Calculated properties

formula & symmetry & system & method & remark & result & observed \\
\hline
akimotoite (MgSiO3) & R-3 & (10-11) surface plane, d_slab = 7.9 Å & DFT-PBE & - & mean distance to the nearest neighbour 1.788 Å; distance between the film's outermost nuclei 7.509 Å; shortest distance between two atoms 1.642 Å & - \\
rock-salt LaSe & Fm-3m & (110) surface, 12.8 Å film & DFT-PBE & - & calculated band gap 0.00 eV & bulk LaSe (NaCl type, Fm-3m): band gap = 0 eV (a metal, no gap) \\
HfSc6MgO12 & C2 & - & DFT (LDA) & doubtful: it includes the strain energy of another functional's geometry & formation energy -3.60 eV/atom & - \\
ZrMg & R-3m & (11-20) surface plane, d_slab = 6.1 Å & DFT (LDA) & - & density of states within about 0.2 eV of the Fermi level 1.212 states/eV per atom & - \\
InAl5N2P4 & Pm & - & MACE-MPA-0 (machine-learned potential) & - & bulk modulus 98 GPa & - \\
Pb3Mg3S5Se & P3m1 & indium substituting for lead (In_Pb) (site 3 of 3), site fraction 1/12 & DFT-PBEsol & doubtful & substitution energy 0.49 eV & - \\
Ga2TeSe & - & sheet & DFT-r2SCAN & doubtful & electron affinity 3.65 eV & - \\
MoTaSe4 & - & chlorine substituting for selenium (Cl_Se) (next to 1 Mo and 2 Ta) in a sheet, site fraction 1/24 & DFT-PBE & - & density of states within about 0.4 eV of the Fermi level 0.443 states/eV per atom & - \\